Calculated properties

[r²SCAN] amorphous InGaZnO4 cooled from the melt at 270 K/ps, O atom (bonded to 1 In and 3 Zn; 3.92 Å from the defect) at an O vacancy (charge 0; the missing O was bonded to 1 In and 3 Zn; nearest metals In at 1.4 Å, Zn at 1.7 Å, Zn at 2.1 Å, Zn at 2.4 Å and Ga at 3.7 Å) (remark: such values missed their lab check; a learned potential made the glass): ¹⁷O C_Q = 2.77 MHz, quadrupole asymmetry parameter η = 0.21